Simulation summary

Compound & Symmetry & System & Method & Remark & Result & lab value \\
\hline
ZnSc$_2$O$_4$ & Fd$\bar{3}$m, #227 & - & derived from first-order quasi-harmonic phonons in HSE06 (with r2SCAN's k-mesh correction) & - & thermoelastic relaxation strength at 300 K (HSE06) 8.50 parts per thousand & - \\
CoGe$_2$ & Cmce, #64 & (1 1 1) surface, NM calculation & r2SCAN & - & surface formation energy 1.19 J/m² & - \\
Lu$_2$Se & P6$_3$/mmc, #194 & - & optB86b-vdW & - & mean atomic volume 25.3 Å^3/atom & - \\
ZrFeCo & Imma & (011) surface & r2SCAN & - & surface formation energy 2.42 J/m² & - \\
La$_2$RuRh$_4$B$_4$ & Fmmm, #69 & - & r2SCAN, at 300 K with vibrations & - & r2SCAN volume at 300 K including vibrational effects 14.36 Å^3/atom & - \\
CsNO$_3$ & Pmmn, #59 & - & HSE06 & - & calculated minimum vertical gap between the valence and conduction bands 5.21 eV & - \\
SrZn$_2$O$_3$ & P2$_1$2$_1$2$_1$, #19 & - & r2SCAN & - & calculated E$_g$ 1.80 eV & - \\
Ga2AlAsSe3 & P1 & - & r2SCAN & - & shear modulus μ 30 GPa; E-modulus 74 GPa & - \\
NdMoO$_4$ & C2/c, #15 & - & HSE06 & 4f levels left out & calculated E$_g$ 1.33 eV & - \\
Dy$_4$Rh$_7$Ge$_6$ & Im$\bar{3}$m, #229 & - & r2SCAN & 4f moments left out & magnetic moment per atom 0.00 μB per atom & - \\
hcp Li & P63/mmc & - & r2SCAN & - & shear modulus μ 5 GPa; E-modulus 13 GPa & Li (bcc, Im-3m): shear modulus 4.24 GPa (298 K), Young's modulus 11.47 GPa (83 K) \\
ordered Mg$_{0.8}$Zn$_{0.2}$Se & Cmc2$_1$, #36 & temperature: 900, bands: hse06, carriers: holes, doping: 19 & r2SCAN's bands fitted to HSE06's (with spin-orbit coupling) & - & E$_g$ of the adopted band structure in HSE06 with spin-orbit interaction 3.27 eV & - \\